First-principles data

compound & space group & functional & distance to the next valence band [eV] \\
\hline
CaMgSe$_{2}$ & R-3m, rhombohedral & r2SCAN meta-GGA & 0.03 \\
Sn2H3CPO3Cl2 & P-1 & r2SCAN+rVV10 & 0.20 \\
LiBiMgF$_{6}$ & P-31c, trigonal & r2SCAN meta-GGA & 0.57 \\
AgIn$_{3}$P$_{2}$Se$_{2}$ & P-4m2, tetragonal & r2SCAN+rVV10 & 0.00 \\
C$_{4}$H$_{9}$N$_{7}$ & P2$_{1}$/m, monoclinic & r2SCAN+rVV10 & 0.00 \\
AgVWO$_{6}$ & P-31c, trigonal & r2SCAN meta-GGA & 0.33 \\
AcBeH5 & R-3c & r2SCAN meta-GGA & 1.29 \\
H$_{14}$SiC$_{4}$N$_{2}$F$_{6}$ & P-1, triclinic & r2SCAN+rVV10 & 0.01 \\
C$_{21}$H$_{14}$O$_{2}$Se & P1, triclinic & r2SCAN+rVV10 & 0.45 \\
Tl2ZrW3O12 & R-3m & r2SCAN meta-GGA & 0.00 \\
TlYBi$_{2}$O$_{6}$ & R3, rhombohedral & r2SCAN meta-GGA & 0.03 \\
Li$_{2}$In$_{2}$TeS$_{3}$ & C2, monoclinic & r2SCAN+rVV10 & 0.15 \\